low-density non-crystalline InGaZnO4 (mass density 4.75 g/cm³), O atom (bonded to 2 In and 1 Ga; 3.42 Å from the defect) at an O vacancy (charge +2; the missing O was bonded to 3 In and 1 Ga; nearest metals In at 2.0 Å, In at 2.2 Å, Ga at 2.4 Å, In at 2.8 Å and Zn at 3.6 Å); LAK on r2SCAN geometries (remark: such values missed their lab check; a learned potential made the glass; includes a lasting rearrangement of the glass); quadrupole coupling C_Q of ¹⁷O: 4.59 MHz
reaction Rh(acac)(cod)* → Rh(acac)* + cod* on Rh(211) precovered with 11.2 B per nm², 1.78 nm² cell, acac: acetylacetonate, cod: 1,5-cyclooctadiene; RPBE//rev-vdW-DF2 (remark: the barrier may be far too high, as the path may not begin at the reactant's lowest pose; DFT didn't follow the whole path); energy of the transition state relative to the gas-phase reactant: 1.22 eV
gas-phase silyl group transfer between VOCl3 and SiHCl3 producing VO(SiCl3)Cl2 and HCl; ωB97X-D3(BJ) (remark: a species has a lower, rearranged form); reaction entropy at 298 K and 1 bar: -8.3 J/(mol K); zero-point contribution to the reaction enthalpy: -7.5 kJ/mol
initially bare wurtzite ZnO(10-10), after replacing 3.0 O per nm² by 2 Br each, removal of one surface atom as ZnBr2(g), 1.34 nm² cell; RPBE//r2SCAN+rVV10 (remark: not checked against measurements; a rebuilt layer, which a real surface needn't reach; an upper bound); removal energy (at the easiest site found, with any ligands taken from the surface): 0.92 eV
polar orthorhombic (Pca21) Hf0.75Zr0.25O2 with Ga on 12.5% of the cation sites and compensating vacancies on 3.12% of the O sites, stress-free, one quasi-random Hf21Zr7Ga4O62 cell; LDA (remark: not checked against measurements); Hill bulk modulus: 202 GPa; Hill shear modulus: 88 GPa
bare (0001)-oriented Ru, band of the C-H stretch of CH bonded to two C and Ru (4 modes per cell) at the reacting site before the step C5H5* + H* → CpH (earlier: CpH dissociates at a bond to H), cell covering 1.0 square nanometres; r2SCAN+rVV10 (remark: such values missed their lab check in r2SCAN+rVV10); harmonic wavenumber of the band's lowest mode: 3156 cm-1; harmonic wavenumber of the band's highest mode: 3183 cm-1
gaseous Ti(vinyl)(NMe2)3⁻, doublet, anion of: tris(dimethylamido)(vinyl)titanium; ωB97X-D3(BJ); lowest Hirshfeld spin population on one dimethylamido ligand: 0.02; highest Hirshfeld spin population on one dimethylamido ligand: 0.03
Si3N4 on (001) silicon, Si vacancy (charge -1; spin moment 1 μB; 3.8 Å into the Si from the interface; nearest its centre are Si at 2.1 Å, Si at 2.2 Å and Si at 2.3 Å) in a stack; PBEsol on HSE06 geometries (remark: atoms' shifts narrowly missed their lab check; one small model of the interface; atoms move off their sites); initial-state N 1s binding-energy shift caused by the defect (one atom 4.2 Å from the defect's centre): -0.29 eV